Crystal & Symmetry & Functional & Result \\
\hline
NbNiPt$_5$ & P4/mmm, no. 123 & r2SCAN & magnetisation 0.19 T; spin polarisation at Fermi level -23 % \\
Ba$_3$LaTi$_4$O$_{12}$ & P4/mmm, no. 123 & r2SCAN+U & magnetisation 0.046 T; spin polarisation at Fermi level 87 % \\
alpha-ruthenium triiodide & R$\bar{3}$, no. 148 & r2SCAN+rVV10 & magnetisation 0.089 T; spin polarisation at Fermi level -98 % \\
Fe$_3$GaAs & P$\bar{6}$m2, no. 187 & r2SCAN & magnetisation 1.24 T; spin polarisation at Fermi level -36 % \\
Ba2EuO4 & I4/mmm & r2SCAN & magnetisation 0.45 T; spin polarisation at Fermi level 100 % \\
Cs$_2$LiNpBr$_6$ & Fm$\bar{3}$m, no. 225 & r2SCAN+rVV10 & magnetisation 0.14 T \\
thorium monoantimonide & Pm$\bar{3}$m, no. 221 & r2SCAN+rVV10 & magnetisation 0.14 T; spin polarisation at Fermi level -3 % \\
PuBr$_2$F & P6$_3$/mmc, no. 194 & r2SCAN+rVV10 & magnetisation 0.57 T \\